{"formula": "Hf2S", "sg": "No. 194", "case": "[0001]–[11-20] shear strain: +0.75%", "xc": "r2SCAN+SOC", "density of states within about 0.2 eV of the Fermi energy [states/eV per atom]": 0.444}
{"formula": "ReAu3Cu", "sg": "No. 15", "case": "(100) in-plane biaxial strain of -3%, no out-of-plane cell relaxation", "xc": "DFT-PBEsol", "density of states within about 0.2 eV of the Fermi energy [states/eV per atom]": 0.927, "maximum atom-resolved spin moment [μ_B]": 0.000, "⟨σ∥⟩ (tension positive) [GPa]": -16.27}
{"formula": "SnTe2", "sg": "No. 140", "xc": "DFT-r2SCAN", "density of states within about 0.2 eV of the Fermi energy [states/eV per atom]": 0.092}
{"formula": "InB4P2As3", "sg": "Imm2", "xc": "DFT-PBEsol", "density of states within about 0.2 eV of the Fermi energy [states/eV per atom]": 0.140}
{"formula": "CoNi2Zn", "sg": "No. 123", "xc": "DFT-PBEsol", "density of states within about 0.2 eV of the Fermi energy [states/eV per atom]": 1.332, "Fermi velocity averaged over the Fermi surface [10⁵ m/s]": 1.989, "spin polarization ratio near the Fermi energy [%]": -75.15, "Voigt–Reuss–Hill shear modulus [GPa]": 69.04, "modulus of elasticity (Hill average) [GPa]": 185.2, "C11 [GPa]": 232.5}
{"formula": "In3AlSb4", "sg": "No. 123", "xc": "DFT-r2SCAN", "remark": "doubtful", "density of states within about 0.2 eV of the Fermi energy [states/eV per atom]": 0.515}
{"formula": "Zr5Te4", "sg": "I4/m", "case": "-4.5% biaxial strain in the (001) plane", "xc": "optB86b-vdW", "density of states within about 0.2 eV of the Fermi energy [states/eV per atom]": 0.595}
{"formula": "Zr5Ru4In", "sg": "No. 123", "case": "-2.4% [100] uniaxial strain", "xc": "DFT-r2SCAN", "remark": "doubtful", "density of states within about 0.2 eV of the Fermi energy [states/eV per atom]": 0.430, "strain energy [meV per atom]": 8.937}
{"formula": "MoCrIr6", "sg": "P4/mmm", "xc": "DFT-r2SCAN", "density of states within about 0.2 eV of the Fermi energy [states/eV per atom]": 0.610, "spin polarization ratio near the Fermi energy [%]": 43.73, "maximum atom-resolved spin moment [μ_B]": 2.770}
{"formula": "Zr2MnZn", "sg": "No. 123", "xc": "DFT-PBEsol", "density of states within about 0.2 eV of the Fermi energy [states/eV per atom]": 0.814, "Fermi velocity averaged over the Fermi surface [10⁵ m/s]": 3.270}
{"formula": "TaNbC2", "sg": "No. 164", "xc": "AM05", "remark": "doubtful", "density of states within about 0.2 eV of the Fermi energy [states/eV per atom]": 0.501}
{"formula": "In2Au2Sn3", "sg": "No. 139", "xc": "mBEEF", "density of states within about 0.2 eV of the Fermi energy [states/eV per atom]": 0.391}
{"formula": "Ti5Mo3", "sg": "No. 123", "case": "uniaxially strained by -2.25% along [001], zero transverse strain", "xc": "DFT-r2SCAN", "density of states within about 0.2 eV of the Fermi energy [states/eV per atom]": 1.475, "strain energy [meV per atom]": 4.537, "uniaxial stress σ (positive in tension) [GPa]": -4.329}
{"formula": "PtGe", "sg": "No. 194", "xc": "DFT-HSE06", "density of states within about 0.2 eV of the Fermi energy [states/eV per atom]": 0.309, "Fermi velocity averaged over the Fermi surface [10⁵ m/s]": 10.99}
{"formula": "CuZnGa2", "sg": "No. 63", "xc": "DFT-r2SCAN", "density of states within about 0.2 eV of the Fermi energy [states/eV per atom]": 0.239}
{"formula": "NbGeW2Si2", "sg": "Amm2", "xc": "DFT-HSE06", "density of states within about 0.2 eV of the Fermi energy [states/eV per atom]": 0.494}